DFT results

| Crystal | Symmetry | System | Method | Remark | CQ(⁶⁹Ga) [MHz] | Voronoi spin population of the atom [electrons] |
|---|---|---|---|---|---|---|
| beta-Ga2O3 | C2/m | N on O's site next to interstitial H, charge +1, spin 1/2, on the O site with 3 Ga at a mean 1.87 Å, about C1 symmetry, nucleus: Ga with 3 O at 1.83 to 1.87 Å and 1 N at 1.89 Å, 1.89 Å from the atom with the most spin | PBEsol on HSE06 geometries | this charge is never the stable one | 15.4 | 0.000 |
| wurtzite GaN | P63mc | Ge on N's site, charge +1, spin 1, about C3v symmetry, nucleus: Ga with 4 N at 1.94 to 1.97 Å, 3.69 Å from the atom with the most spin, mean of 6 alike | PBEsol on HSE06 geometries | - | 7.73 | 0.000 |
| InGaZnO4 (IGZO) | P2/m | F_i, Ga and Zn ordered in rows, charge +2, spin 3/2, about Cs symmetry, nucleus: Ga with 5 O at 1.89 to 2.10 Å, 1.9 Å from the atom with the most spin | DD-PBE0 on HSE06 geometries | - | 10.9 | -0.013 |